DFT results

At the optPBE-vdW level, C4Ta2VW in Pmm2 shows a density of states within about 0.2 eV of the Fermi energy of 0.814 states/eV per atom. At the hybrid DFT (HSE06) level, GaRhRuZr in F-43m shows a lowest q = 0 optical phonon frequency ν_opt (minus sign if imaginary) of 183.7 cm-1. According to DFT (r2SCAN), Au3Pt2 in R-3m has a lowest q = 0 optical phonon frequency ν_opt (minus sign if imaginary) of 29.79 cm-1. According to rev-vdW-DF2, CaIr2Zr2 in I4/mmm has a density of states within about 0.2 eV of the Fermi energy of 0.714 states/eV per atom. According to PET-OMAD-S (machine-learned potential), Ag3PO4 (silver phosphate) in P-3m1 (-0.5% uniaxial strain along [11-20]) has a lowest q = 0 optical phonon frequency ν_opt (minus sign if imaginary) of 47.88 cm-1. At the DFT (PBEsol) level, C6Nb2Ta3V in P3m1 shows a density of states within about 0.4 eV of the Fermi energy of 0.368 states/eV per atom, a Hill shear modulus of 221.0 GPa, an isotropic Young's modulus in the Voigt–Reuss–Hill (VRH) scheme of 541.9 GPa, an elastic constant C11 of 611.4 GPa, an elastic constant C12 of 170.1 GPa and an elastic constant C13 of 210.1 GPa. At the hybrid DFT (HSE06) level, Ag2CuSbTe4 in I-42m shows a density of states within about 0.2 eV of the Fermi energy of 0.152 states/eV per atom. At the DFT (r2SCAN) level, O8Ru3W in Immm shows a volume of 10.7 Å^3/atom.